## tetragonal Rb2MnPdF6 (P4/mmm, No. 123)
r²SCAN+U results
volume: 15.5 Å³/atom

## Ti10Mn2Fe9Pt3 (P4/mmm)
DFT-r2SCAN results
volume: 13.4 Å³/atom

## Cs2CrVF6 (I4/mmm)
DFT-r2SCAN results
volume: 16.3 Å³/atom

## tetragonal KCeGa8 (P4/mmm, No. 123)
DFT-r2SCAN results
volume: 20.6 Å³/atom